Calculated properties

With DFT-LDA, we obtain for a neutral Al monovacancy (V(Al)) (next to 5 Al, 4 Cu and 2 Ir) in Ir2Cu3Al5 intermetallic in C2/m, No. 12 (30-atom supercell) a density of states within about 0.4 eV of the Fermi level of 0.346 states/eV per atom.
With HSE, we obtain for Ag on the Cu site (Ag(Cu)) in LaNi4Cu intermetallic in F-43m, No. 216 (1-in-4 replacement) a density of states within about 0.4 eV of the Fermi level of 0.571 states/eV per atom.
With r²SCAN+SOC, we obtain for neutral interstitial C (C(i)) in magnesium platinum silicide MgPt2Si2 in C2/m, No. 12 (30-atom supercell) a density of states within about 0.4 eV of the Fermi level of 0.253 states/eV per atom.
Calculations on a neutral Ti monovacancy (V(Ti)) (site 1 of 2) in titanium indium sulfide Ti3InS6 in R-3, No. 148 (40-atom supercell) with GGA-PBEsol (remark: doubtful) yield a density of states within about 0.4 eV of the Fermi level of 0.371 states/eV per atom.